Computed values

DFT-PBE predicts that ScTi₂B₆ (P6/mmm) has a ΔE_f of -1.0 eV per atom. DFT (r2SCAN) predicts that AcBC₂N₂ (P1̄) has a ΔE_f of -0.4 eV per atom. r2SCAN+rVV10 gives Na3YZnS4 (R3m) a ΔE_f of -1.5 eV per atom. HSEsol gives MgCdS2 (Pmc21) a ΔE_f of -1.2 eV per atom. r2SCAN+U gives FeInIrO₆ (P3) a ΔE_f of -1.3 eV per atom. r2SCAN+rVV10 gives AuPClF₃ (P2₁/m) a ΔE_f of -1.9 eV per atom. r2SCAN+U gives Mg₅CoO₆ (C2/m) a ΔE_f of -2.7 eV per atom. DFT-PBE predicts that SmLuO3 (Cm) has a ΔE_f of -3.4 eV per atom.